crystal & space group & method & result \\
\hline
tetragonal SrEuI2F2 & P4mm, No. 99 & r2SCAN+rVV10 & occupation n_5d per Eu atom 0.8; occupied Eu 5d band centre relative to the VBM -5.72 eV; occupation n_4f per Eu atom 7.0; occupied Eu 4f band centre relative to the VBM -0.10 eV; occupation n_5p per I atom 5.5; occupied I 5p band centre relative to the VBM -4.13 eV \\
Cu4HgF12 & Immm & r²SCAN & magnetic moment 0.00 Bohr magnetons per atom \\